DFT results

Within r2SCAN, Ga3PAsSb (space group Cm) is found to have a volume of 24 Å³/atom.

Within PET-OMat-S (machine-learned potential), V2GaC (space group R3m) is found to have a bulk modulus of 162 GPa.

CaTiPt2Ge (space group I-4m2) was studied in optPBE-vdW, where its volume equals 19 Å³/atom.

Within vdW-DF-cx, MnPdNi4 (space group F-43m) (remark: doubtful) is found to have a spin polarisation near the Fermi level of -23.70 %.

Ba2MgAs2 (space group Cmc21) was studied in PBEsol, where its volume equals 32 Å³/atom.

Within HSE12s, Y3Au2Ga (space group P4/mmm) is found to have a computed band gap of 0.0 eV.

Within PBEsol, PbZn3S2Se2 (space group Pm) (on the lattice of HgZn3S2Se2) is found to have a computed band gap of 0.5 eV.

ordered Ga0.25Al0.75As0.25Sb0.75 (space group P3m1) ([0001] axis strained uniaxially by -1.2%) was studied in PBEsol, where its volume equals 27 Å³/atom.

Within HSE06, Pd5Pt3Si4 (space group I-42m) is found to have a formation energy of -0.8 eV/atom.

Within PBEsol, RbTlO (space group R3m) is found to have a volume of 24 Å³/atom.

Within MACE-MPA-0 (machine-learned potential), YPdAs (space group P63mc) is found to have a shear modulus (Hill average) of 40.02 GPa, a Young's modulus (Hill average) of 106.4 GPa, an elastic constant C11 of 191.8 GPa, an elastic constant C12 of 123.6 GPa, an elastic constant C13 of 64.51 GPa and an elastic constant C33 of 114.3 GPa.

Within PET-MAD-S 1.6 (machine-learned potential), ordered Cs0.5Na0.5HI2 (space group I422) is found to have a volume of 37 Å³/atom.

Sr2Ag (space group I4/mmm) (in the unit cell of Ba2Ag) was studied in r2SCAN, where its resistivity times mean free path, ρλ (along c) equals 16.48 10⁻¹⁶ Ω m².

beta-BeO was studied in LDA, where its lowest optical phonon at the zone centre (negative if imaginary) equals 181.1 cm⁻¹.

Within PBEsol, Mo3In (space group P4/mmm) is found to have a formation energy of 0.3 eV/atom.

Within LDA, ordered Hf0.5Zr0.5Mo (space group Fm-3m) (in the unit cell of HfTaMo2) is found to have a mean Fermi velocity of 4.846 10⁵ m/s.